DFT results

formula, symmetry, case, theory, density of states within about 0.2 eV of the Fermi level [states/eV per atom]
ordered Ta0.4Nb0.6N, C2/m, under an applied pressure of 2 GPa, PBEsol, 0.396
Pb4As, I4/mmm, -, PBEsol+SOC, 0.511